DFT results

Within PW91, Al2Si2Sr(10-11) (P-3m1, no. 164) (film thickness 13.0 Å) (remark: doubtful: it includes the strain energy of another functional's geometry) is found to have a specific surface energy of 0.62 J/m2.

Within PBE, Sb3In2 (P-3m1) is found to have a V/N of 30.8 Å³ per atom.

λ-BLaO3(010) (film thickness 7.6 Å) was studied in PBEsol, where its specific surface energy equals 1.34 J/m2.

Al4Cu(001) (Immm, no. 71) (film thickness 21.1 Å) was studied in PBEsol, where its average DOS within approximately ±0.2 eV of the Fermi level equals 0.388 states/eV per atom.

Within LDA, a two-dimensional crystal of Bi2GeTe4 (R3m, no. 160) (number of layers: 1) is found to have an energy of cleavage of 0.39 J/m2.

Within HSE06@PBE, In2SSe(100) (Pmn21, no. 31) (film thickness 8.2 Å) is found to have an EA of 4.25 eV.

Within MACE-MPA-0 (machine-learned potential), AlBiO6Sc2 (R-3, no. 148) is found to have an arithmetic mean of the Voigt and Reuss shear moduli of 65.70 GPa, a VRH-averaged elastic modulus E of 170.9 GPa, an elastic stiffness coefficient c11 of 295.9 GPa, an elastic stiffness coefficient c12 of 133.3 GPa, an elastic stiffness coefficient c13 of 64.89 GPa and an elastic stiffness coefficient c33 of 209.8 GPa.

Within LDA, the neutral V_Ta defect in SSe3TaW (P3m1, no. 156) (pure-element reservoirs, 24-atom supercell) (remark: doubtful: it includes the strain energy of another functional's geometry) is found to have a defect formation energy of 3.66 eV.